Within hybrid DFT (HSE06), C_Te in ordered Mg0.75Cd0.25Te (P-43m, #215) (alloy with an ordered atomic arrangement) (remark: this charge state isn't settled) is found to have a nearest-neighbour C–Te distance, charge state +3 of 2.16 Å, a carbon displacement from the lattice site in the +3 charge state of 2.09 Å, a nearest-neighbour C–Te distance, charge state +2 of 2.05 Å, a carbon displacement from the lattice site in the +2 charge state of 1.21 Å, a nearest-neighbour C–Te distance, charge state +1 of 2.17 Å and a carbon displacement from the lattice site in the +1 charge state of 1.32 Å.